mBJ run on Al₂InGaSb₄ [No. 111] finished: directional harmonic mean hole mass ⟨1/mh*⟩⁻¹ = 0.166 m0